At the r2SCAN level, Y₂PtAu (Amm2) (constrained to the Y₂PtCu lattice) shows a mean density of states in a window of roughly ±0.2 eV centred on E_F of 0.569 states/eV per atom, a mean magnitude of the group velocity on the Fermi surface of 4.801 10⁵ m/s, a polarization-averaged intraband plasma energy of 4.376 eV and a ρ × λ (directional average) of 15.41 10⁻¹⁶ Ω m².
According to LDA, MgPtZnIn (F-43m) has a mean density of states in a window of roughly ±0.2 eV centred on E_F of 0.288 states/eV per atom and a mean magnitude of the group velocity on the Fermi surface of 10.99 10⁵ m/s.
According to BEEF-vdW, AgZrZn₂ (Amm2) has a mean density of states in a window of roughly ±0.2 eV centred on E_F of 0.545 states/eV per atom and a mean magnitude of the group velocity on the Fermi surface of 4.564 10⁵ m/s.
According to HSEsol, Y₂Cu₆B (Fm-3m) has a mean density of states in a window of roughly ±0.2 eV centred on E_F of 0.559 states/eV per atom.
At the optB88-vdW level, Ta2Zr2GeSi (P4mm) (on the lattice of Ta2V2GeSi) shows a mean density of states in a window of roughly ±0.2 eV centred on E_F of 0.532 states/eV per atom.
According to HSE06, CdZrZn2 (P4/mmm) has a mean density of states in a window of roughly ±0.2 eV centred on E_F of 0.374 states/eV per atom and a mean magnitude of the group velocity on the Fermi surface of 7.262 10⁵ m/s.
At the MS0 level, B₂NAs (R3m) (constrained to the B₂NP lattice) shows a mean density of states in a window of roughly ±0.2 eV centred on E_F of 0.046 states/eV per atom.
At the HISS level, ordered AuBr₁.₅Cl₀.₅ (Pm) (under 4 GPa) (remark: doubtful: the run may have ended in a false, metastable or unconverged electronic or spin state) shows a mean density of states in a window of roughly ±0.2 eV centred on E_F of 0.506 states/eV per atom.
At the HSE06+D3(BJ) level, 1T-TiSe₂ (P-3m1) (uniaxial [1-100] strain of -1.2%) shows a mean density of states in a window of roughly ±0.2 eV centred on E_F of 0.119 states/eV per atom.
At the HSE06 level, La₂CuZn (Pmm2) shows a mean density of states in a window of roughly ±0.2 eV centred on E_F of 0.551 states/eV per atom and a mean magnitude of the group velocity on the Fermi surface of 4.360 10⁵ m/s.
According to PBEsol, ordered In₁.₅Ga₀.₅NSb (C2/m) has a mean density of states in a window of roughly ±0.2 eV centred on E_F of 0.222 states/eV per atom.
According to TM, Y₃MoRu₄ (P4/mmm) has a mean density of states in a window of roughly ±0.2 eV centred on E_F of 0.573 states/eV per atom.
According to HISS, Ag2Si (R-3m) has a mean density of states in a window of roughly ±0.2 eV centred on E_F of 0.183 states/eV per atom.
According to r2SCAN+D3(BJ), Rb₂NaCaF₆ (Fm-3m) (under 6 GPa) has a mean density of states in a window of roughly ±0.2 eV centred on E_F of 1.843 states/eV per atom.
According to PBEsol, Sr₂N₂Cl (C2/c) (under biaxial strain of -2% in the (001) plane) has a mean density of states in a window of roughly ±0.2 eV centred on E_F of 0.455 states/eV per atom, an energy difference ΔE with respect to the unstrained lattice of 4.758 meV/atom and an average in-plane stress (tensile positive) of -1.988 GPa.
At the rSCAN level, Ag2Au (I4/mmm) shows a mean density of states in a window of roughly ±0.2 eV centred on E_F of 0.271 states/eV per atom and a mean magnitude of the group velocity on the Fermi surface of 12.17 10⁵ m/s.
According to TPSS, L10 AuCu (P4/mmm) has a mean density of states in a window of roughly ±0.2 eV centred on E_F of 0.300 states/eV per atom and a mean magnitude of the group velocity on the Fermi surface of 9.436 10⁵ m/s.
According to HSE06, MnAu₄ (I4/m) has a mean density of states in a window of roughly ±0.2 eV centred on E_F of 0.241 states/eV per atom, a spin polarization near the Fermi level of -3.90 % and a largest single-site spin moment (m_max) of 4.550 μ_B. In the lab, MnAu4 (I4/m) shows an ordered moment of 4.15 μB (for Mn).
According to AM05, YPd₄CuGa₂ (P4/mmm) has a mean density of states in a window of roughly ±0.2 eV centred on E_F of 0.538 states/eV per atom.
According to rev-vdW-DF2, IrAl₅ (Pmmm) (under biaxial strain of +1.6% in the (010) plane) has a mean density of states in a window of roughly ±0.2 eV centred on E_F of 0.360 states/eV per atom.
According to WC, Ag5In (P-62m) has a mean density of states in a window of roughly ±0.2 eV centred on E_F of 0.285 states/eV per atom.
At the r2SCAN level, LaPtO4 (P-1) (remark: doubtful: the cells may be in different spin or electronic states, so their differences needn't come from the stated change) shows a mean density of states in a window of roughly ±0.2 eV centred on E_F of 0.560 states/eV per atom.
According to optB88-vdW, NiAs-type AlAs has a mean density of states in a window of roughly ±0.2 eV centred on E_F of 0.229 states/eV per atom and a mean magnitude of the group velocity on the Fermi surface of 5.972 10⁵ m/s.
According to LDA, HfIrPtAu (Pmmm) has a mean density of states in a window of roughly ±0.2 eV centred on E_F of 0.104 states/eV per atom.
At the r2SCAN level, HfMoP (P-62m) (constrained to the HfTiP lattice) shows a mean density of states in a window of roughly ±0.2 eV centred on E_F of 0.400 states/eV per atom.
According to PBEsol, Hf₂V₃Pt (R-3m) has a mean density of states in a window of roughly ±0.2 eV centred on E_F of 0.807 states/eV per atom, a shear modulus (VRH average) of 82.06 GPa, a VRH Young's modulus of 215.4 GPa, an elastic stiffness c11 of 282.4 GPa, an elastic stiffness c12 of 135.1 GPa and an elastic stiffness c13 of 141.0 GPa.
According to r2SCAN+SOC, BeCdGe₂Bi₄ (I-4) has a mean density of states in a window of roughly ±0.2 eV centred on E_F of 0.121 states/eV per atom.
According to HSEsol+SOC, La2LiCuSi2 (P-6m2) has a mean density of states in a window of roughly ±0.2 eV centred on E_F of 0.140 states/eV per atom.
At the PBEsol level, Mg₂Au₃Zn₃ (Amm2) (constrained to the Mg₂Ir₃Zn₃ lattice) shows a mean density of states in a window of roughly ±0.2 eV centred on E_F of 0.212 states/eV per atom.
At the HLE17 level, In₅N₂PSbAs (Cm) shows a mean density of states in a window of roughly ±0.2 eV centred on E_F of 0.107 states/eV per atom.
According to WC, Si₅CGe₄ (R3m) has a mean density of states in a window of roughly ±0.2 eV centred on E_F of 0.072 states/eV per atom.
According to vdW-DF-C09, ordered Mn₂Ga₀.₅Al₀.₅ (Cmmm) has a mean density of states in a window of roughly ±0.2 eV centred on E_F of 1.002 states/eV per atom.